First-principles data

Pd7SnTe2 (I4/mmm)
functional: r2SCAN
450 nm reflectance: 43 %
550 nm reflectance: 52 %
633 nm reflectance: 61 %
650 nm reflectance: 62 %

NaAlOS (Pmc21)
functional: r²SCAN shifted to the HSE06 gap
real part of the refractive index for E ∥ a at 589 nm: 1.90
real part of the refractive index for E ∥ b at 589 nm: 1.80
refractive index n in the crystallographic c direction at λ = 589 nm: 1.76

SnMgCu2Se4 (P-42m, tetragonal)
functional: r2SCAN
Im ε_inter at ħω = 3 eV: 3.1
Im ε_inter at ħω = 5 eV: 6.6

Ga9Co3Dy2 (Cmcm, orthorhombic)
functional: r2SCAN
closest Co–Ga contact distance: 2.48 Å
closest Dy–Ga contact distance: 2.95 Å

IrTeSe2 (P1, triclinic)
functional: r2SCAN
B/G ratio: 1.99
longitudinal sound velocity v_L: 3.34 km/s
S-wave velocity V_S: 1.83 km/s
average acoustic velocity: 2.04 km/s
Θ_D: 209 K
amorphous limit of the lattice thermal conductivity: 0.46 W/m-K

Ca2PdGe (P21/m)
functional: r2SCAN
closest Pd–Ge contact distance: 2.51 Å
closest Ca–Pd contact distance: 2.88 Å

LiH3As2O7 (C2/m)
functional: r2SCAN
DOS effective mass m_d* of the conduction band: 0.55 m_e
electron effective density of states (Nc) at 300 K: 1e+19 per cm³
energy separation between the two lowest conduction bands: 1.55 eV
valence-band hole effective mass: 21 m_e
density-of-states mass m_d* for holes: 16 m_e
valence-band effective DOS at 300 K: 1.6e+21 per cm³

Ga3Na4Ge3O12Cl sodalite
functional: r2SCAN
G: 20.8 GPa
E-modulus: 55.4 GPa
Poisson ratio (ν): 0.34
density ρ: 3.27 g/cc
bulk modulus B: 56.4 GPa
elastic anisotropy index Aᵁ: 0.46

Al2InPt2PdZr3 (Amm2, orthorhombic)
functional: r2SCAN
DOS at the Fermi level: 0.26 per eV per atom

In3Cu2RhLa3 (P-62m, hexagonal)
functional: r2SCAN
CIELAB lightness L*: 78
CIELAB a* (+ red, − green): 1
b* (CIELAB color): 0.00
CIE 1976 a,b chroma: 1

Cu6PdRh (P4/mmm, tetragonal)
functional: r2SCAN
unscreened Drude plasma frequency ħω_p: 5.45 eV
plasmonic figure of merit −ε′/ε″ at 633 nm: 0.47
α_s (opaque sample): 33 %
daylight transmission at 10 nm thickness: 26 %
width of the photon-energy range with hyperbolic dispersion: 0.00 eV
mean imaginary part of the interband dielectric function from 800 to 2500 nm: 31

Mg3NiPd2Ga3 (P-62m)
functional: r2SCAN
enthalpy of formation: -0.5 eV per atom

IrTa2S6 (C2/m, monoclinic)
functional: r²SCAN+rVV10
computed band gap with SOC: 0.00 eV

K2Be2F7 (C2/m)
functional: r2SCAN
closest Be–F contact distance: 1.50 Å
closest K–F contact distance: 2.65 Å

IrNiZr2 (Pmn21, orthorhombic)
functional: r2SCAN
unscreened Drude plasma frequency ħω_p: 3.33 eV
minimum unscreened plasma energy over polarizations: 3.18 eV
energy of the lowest-lying plasmon: 15.87 eV
α_s (opaque sample): 42 %
daylight transmission at 10 nm thickness: 20 %
width of the photon-energy range with hyperbolic dispersion: 0.00 eV

Ir3Pt (R-3m)
functional: r2SCAN
Ir–Ir nearest-neighbor distance: 2.69 Å
Pt–Pt nearest-neighbor distance: 2.74 Å

CrZnBiO5 (P21/c, monoclinic)
functional: r²SCAN+U
closest Cr–O contact distance: 1.66 Å
closest Zn–O contact distance: 1.98 Å
closest Bi–O contact distance: 2.19 Å

TaS2 (C2/m, monoclinic)
functional: r²SCAN+rVV10
C_abs/V of a small sphere in water (400–700 nm): 25 μm²/μm³
C_abs/V of a small sphere in water (700–1350 nm): 5.7 μm²/μm³

LaMg2Zn3 (P6/mmm)
functional: r2SCAN
remark: metallic, and in good metals electrons carry most of the heat
electronic heat conductivity λ_e at 300 K by the Wiedemann–Franz–Lorenz law: 19 W/m-K
B/G ratio: 1.40
longitudinal sound velocity v_L: 4.63 km/s
S-wave velocity V_S: 2.80 km/s
average acoustic velocity: 3.09 km/s
Θ_D: 337 K
amorphous limit of the lattice thermal conductivity: 0.76 W/m-K

RhCuCsF6 (Imma, orthorhombic)
functional: r2SCAN
G: 14.1 GPa
E-modulus: 39.0 GPa
Poisson ratio (ν): 0.39
density ρ: 4.86 g/cc
bulk modulus B: 55.5 GPa
elastic anisotropy index Aᵁ: 11

Ni2RhPd (Pmmm)
functional: r2SCAN
enthalpy of formation: 0.0 eV per atom

HfY4As5 (I4/m, tetragonal)
functional: r2SCAN
density of states at the Fermi energy including spin-orbit interaction: 0.20 per eV per atom

Ir2CoTe6 (C2/m, monoclinic)
functional: r2SCAN
elastic stiffness constant C44: 42.7 GPa
elastic stiffness constant C55: 64.6 GPa
elastic stiffness constant C66: 43.9 GPa
elastic stiffness constant C15: -19.6 GPa
elastic stiffness constant C25: 10.1 GPa
elastic stiffness constant C35: -12.8 GPa

PdMgTe (F-43m, cubic)
functional: r2SCAN
DOS at the Fermi level: 0.032 per eV per atom